Calculated properties

With PET-OMat-S (machine-learned potential), we obtain for the (010) surface plane of LiNd2O3H (Immm, #71) (7.3 Å thin film) a surface formation energy of 0.9 J/m2. With DFT (LDA), we obtain for the (100) surface plane of K3F2Br (Immm, #71) (10.7 Å thin film) (remark: doubtful: it includes the strain energy of another functional's geometry) a surface formation energy of 0.4 J/m2. Calculations on the (010) surface plane of LaScNiS3 (P2_1/m, #11) (5.6 Å thin film) with DFT-PBEsol yield a surface formation energy of 1.1 J/m2. With PET-OMat-S (machine-learned potential), we obtain for the (100) surface plane of TaVSi (P4/nmm, #129) (15.8 Å thin film) a surface formation energy of 2.7 J/m2. With PET-OMat-S (machine-learned potential), we obtain for the (110) surface plane of PdCuZnAl (F-43m, #216) (8.4 Å thin film) a surface formation energy of 1.1 J/m2. Calculations on the (100) surface plane of PtNi4Cu4 (I4/mmm, #139) (15.2 Å thin film) with DFT-HSE06 (remark: doubtful: it includes the strain energy of another functional's geometry) yield a surface formation energy of -0.1 J/m2. Calculations on the (0001) surface plane of IrZn2Ge (P6_3/mmc, #194) (4.1 Å thin film) with MACE-MPA-0 (machine-learned potential) yield a surface formation energy of 1.1 J/m2. With DFT-HSE06, we obtain for the (0001) surface plane of Ni3Sn-type Ni3In (8.3 Å thin film) (remark: doubtful: it includes the strain energy of another functional's geometry) a surface formation energy of 1.1 J/m2. With DFT-HSE06, we obtain for the (110) surface of Ta2CN (Cmc21) (8.2 Å film) (remark: doubtful: it includes the strain energy of another functional's geometry) a surface formation energy of 2.9 J/m2. With r²SCAN+SOC, we obtain for the (11-20) surface plane of La2AgSi3 (P-6m2, #187) (8.4 Å thin film) (remark: doubtful: it includes the strain energy of another functional's geometry) a surface formation energy of 1.0 J/m2. With DFT-PBEsol, we obtain for the (10-10) surface of SrMgAl4 (P6/mmm) (8.0 Å film) a surface formation energy of 1.1 J/m2. With r²SCAN+D4, we obtain for the (11-20) surface of Sb4Te3 (R-3m) (10.8 Å film) (remark: doubtful: it includes the strain energy of another functional's geometry) a surface formation energy of 0.5 J/m2.